Calculations on tetragonal AlPO₄ (I4̄) ([110] axis strained by +2.4%, remaining dimensions unchanged) with HSE06@PBE yield a calculated smallest direct gap of 7.468 eV.

Calculations on monoclinic Pb₃Si₃N₈ (Pm) (with the lattice vectors of Ge₃Si₃N₈) with DFT-HSE06 yield a calculated smallest direct gap of 1.905 eV.

Calculations on rhombohedral ordered Sc₀.₆In₀.₂Al₀.₂N (R3m) ((0001)-plane biaxial strain: +3%, cell clamped out of plane) with DFT-PBEsol yield a calculated smallest direct gap of 1.430 eV.

Calculations on In2Ga3AlSb6 (P3m1) with PBE0 (remark: doubtful: the step to a band edge, which was taken from another method's bands, may not hold here) yield a calculated smallest direct gap of 0.901 eV.

With PBE0, we obtain for monoclinic ordered Ge₀.₅Si₀.₅O₂ (C2) a calculated smallest direct gap of 6.795 eV.

Calculations on monoclinic ScCu₂InO₄ (P2/m) with DFT-PBE yield a calculated smallest direct gap of 1.306 eV.

With optB88-vdW, we obtain for trigonal In₂GaAs₃ (P3m1) (with the lattice vectors of In₂GaP₃) a calculated smallest direct gap of 0.171 eV.

With DFT (LDA), we obtain for hydrophilite (CaCl₂) a calculated smallest direct gap of 5.081 eV. In the lab, it shows a band gap of 10.5 eV (single crystal, XPS and quantum yield).